HSE gives Na6Mn2C2AsPO14 in Pm a net magnetization of 0.38 μ_B/atom.

GGA-PBEsol gives the (11-20) surface of VSnH in P-6m2 (8.1 Å film) a N(E) within ~0.2 eV of E_F of 0.767 states/eV per atom.

GGA-PBEsol gives Nb2Cr2CN in P4mm, tetragonal a N(E) within ~0.2 eV of E_F of 0.404 states/eV per atom, a Hill-averaged shear modulus G_H of 173.5 GPa, a Young's modulus (Voigt–Reuss–Hill average) of 436.0 GPa, an elastic constant C11 of 547.0 GPa, an elastic constant C12 of 230.1 GPa and an elastic constant C13 of 151.6 GPa.

HSE06@PBE gives the (010) surface plane of silicon(IV) oxide in Pna21, orthorhombic (7.0 Å film) a calculated electronic band gap of 5.54 eV. Measurements on bulk SiO2 (amorphous, fused silica) find a band gap of 9.0 eV (298 K).